DFT results

the reaction of adsorbed N,N'-dimethylacetamidinate with adsorbed NH₃ to give adsorbed N,N'-dimethylacetamidine and adsorbed NH₂ on Ru(101̄1) (HMe-amd: N,N'-dimethylacetamidine, Me-amd: N,N'-dimethylacetamidinate) was studied in r²SCAN+rVV10//rev-vdW-DF2 (remark: the same calculation in rev-vdW-DF2 missed its lab check; the barrier may be too low, as DFT didn't follow the whole path), where its activation barrier from the separately adsorbed reactants equals 1.00 eV.

*CH₃C(CH₂)N + *O → *CH₃C(CH)N + *OH on Mo(321) was studied in optB88-vdW//rev-vdW-DF2 (remark: the same calculation in rev-vdW-DF2 missed its lab check), where its activation barrier from the separately adsorbed reactants equals 1.17 eV.